Computed values

DFT-PBEsol predicts that La$_{2}$Pd$_{6}$Al in R$\bar{3}$m, #166 has a volume of 18.6 Å³ per atom.
DFT-r2SCAN predicts that Na$_{2}$ZnCl$_{2}$Br$_{2}$ in Cmmm, #65 has a volume of 24.9 Å³ per atom.
DFT-HSE06 gives RhCuAg$_{7}$ in Imm2, #44 a volume of 16.6 Å³ per atom.
PET-OMat-S (machine-learned potential) predicts that Ti$_{5}$VIr$_{6}$ in Immm, #71 has a volume of 14.9 Å³ per atom.